Simulation summary

tetragonal ZnCd$_{3}$Mg$_{2}$S$_{6}$ (P-4m2)
functional: PET-MAD-S 1.6 (machine-learned potential)
B$_{0}$: 62 GPa

tetragonal Rb$_{2}$CsTeF (P4/mmm)
functional: DFT (r2SCAN)
B$_{0}$: 20 GPa

monoclinic MoWTaZr (Pm)
functional: DFT (PBEsol)
B$_{0}$: 202 GPa

rhombohedral Sn$_{4}$Cu$_{2}$Pd (R-3m)
functional: SevenNet-0 (machine-learned potential)
B$_{0}$: 71 GPa

orthorhombic Ta$_{2}$TiSb (Ama2)
functional: DFT (PBEsol)
B$_{0}$: 176 GPa

monoclinic GaAgRbF$_{6}$ (C2)
functional: DFT (PBEsol)
B$_{0}$: 29 GPa

Pt3SSe3Te2 (P3m1)
functional: rVV10
B$_{0}$: 50 GPa

monoclinic K$_{4}$H$_{2}$O$_{2}$BrCl (Pm)
functional: DFT (PBEsol)
B$_{0}$: 19 GPa

rhombohedral Al$_{4}$InN$_{2}$As$_{3}$ (R3m)
functional: DFT (r2SCAN)
B$_{0}$: 94 GPa

tetragonal InZrLu$_{2}$ (P4/mmm)
functional: DFT (PBEsol)
B$_{0}$: 71 GPa

cubic Al$_{8}$Au$_{3}$Pt (Pm-3m)
functional: DFT (PBEsol)
B$_{0}$: 119 GPa

tetragonal Ni$_{8}$Co (I4/mmm)
functional: DFT (PBEsol)
B$_{0}$: 233 GPa

monoclinic Ga$_{2}$InBSb$_{4}$ (Pm)
functional: DFT (PBEsol)
B$_{0}$: 55 GPa

trigonal V$_{3}$Nb$_{2}$HfN$_{6}$ (P312)
functional: MACE-MPA-0 (machine-learned potential)
B$_{0}$: 275 GPa

monoclinic Zn$_{3}$Mg$_{3}$GeO$_{8}$ (C2/m)
functional: DFT (PBEsol)
B$_{0}$: 153 GPa

TiWPtAl5 (Pmm2)
functional: PET-OMat-S (machine-learned potential)
B$_{0}$: 137 GPa

tetragonal BiLiOSe (P4/nmm)
functional: rVV10
B$_{0}$: 63 GPa

tetragonal GaLi$_{2}$BTe$_{4}$ (I-4)
functional: DFT (PBEsol)
B$_{0}$: 35 GPa

Fr2PIBr4 (I4mm)
functional: DFT (PBEsol)
B$_{0}$: 10 GPa

rhombohedral SnCaSc$_{2}$O$_{6}$ (R3)
functional: DFT (PBEsol)
B$_{0}$: 158 GPa

tetragonal PdTi$_{5}$ (P4/mmm)
functional: DFT (r2SCAN)
B$_{0}$: 127 GPa

CaCu4P2 (R-3m)
functional: DFT (PBEsol)
B$_{0}$: 105 GPa

monoclinic BiGa$_{2}$Cs$_{2}$AsO (Cm)
functional: SevenNet-l3i5 (machine-learned potential)
B$_{0}$: 11 GPa

tetragonal GaAg$_{3}$Ca (I4mm)
functional: PET-OMat-S (machine-learned potential)
B$_{0}$: 56 GPa